Calculated properties

Task: estimate the HSE06 result for Ga2NP (space group R3m) ((0001)-plane biaxial strain: +1.5%).
Answer: strain energy Es 6.493 meV atom⁻¹ and average in-plane normal stress (+ tensile, − compressive) 3.798 GPa

Q: What does MACE-MPA-0+D3(BJ) (machine-learned potential) give for InAl2B2N5 (space group Imm2) (+3% uniaxial strain along [001], other dimensions held)?
A: The strain energy Es is 10.32 meV atom⁻¹ and the uniaxial tensile stress (negative in compression) is 11.97 GPa.

Q: What does CHGNet 0.3.0 (machine-learned potential) give for La2NiP2 (space group I4/mmm) (+1.5% biaxial strain in the (100) plane)?
A: The strain energy Es is 4.095 meV atom⁻¹ and the average in-plane normal stress (+ tensile, − compressive) is 1.692 GPa.

Q: What does vdW-DF-cx give for GaAl2P2Sb (space group I-4m2) (-3.6% axial strain along [001] at fixed cross-section)?
A: The strain energy Es is 10.34 meV atom⁻¹ and the uniaxial tensile stress (negative in compression) is -3.927 GPa.

Task: estimate the r2SCAN result for MgCdZn2TeSe3 (space group Cm) (shear strain of +1.5% between the [010] and [001] directions).
Answer: strain energy Es 0.416 meV atom⁻¹ and shearing stress 0.335 GPa

Q: What does r2SCAN give for ScInN2 (space group P4/nmm) (+1.5% biaxial strain parallel to (001), zero out-of-plane strain)?
A: The strain energy Es is 6.875 meV atom⁻¹ and the average in-plane normal stress (+ tensile, − compressive) is 6.244 GPa.

Q: What does PET-MAD-S 1.6 (machine-learned potential) give for Li4HF3 (space group Pm-3m) (shear strain of +2.25% between the [110] and [001] directions)?
A: The strain energy Es is 0.734 meV atom⁻¹ and the shearing stress is 1.335 GPa.

Q: What does LDA give for InAlSb2 (space group R3m) ([11-20] axis strained uniaxially by +1.6%)?
A: The strain energy Es is 1.753 meV atom⁻¹ and the uniaxial tensile stress (negative in compression) is 1.115 GPa.